Computed values

Si dangling bond (backed by three O) with added H near the interface of SiO2 on Si0.5Ge0.5(001) strained to Si, depth in a-SiO2 = 3.2 Å, relative to interface 2 by HSE06 (remark: one site in one model; a lower structure may be missing; this method missed its lab check) -> binding energy (positive if bound) relative to a free H atom (charge 0 before and after) 4.24 eV, binding energy (positive if bound) relative to a free H atom (Fermi level at the VBM of Si0.5Ge0.5) 4.24 eV, binding energy (positive if bound) relative to a free H atom (Fermi level at mid-gap of Si0.5Ge0.5) 4.24 eV, binding energy (positive if bound) relative to a free H atom (Fermi level at the CBM of Si0.5Ge0.5) 4.24 eV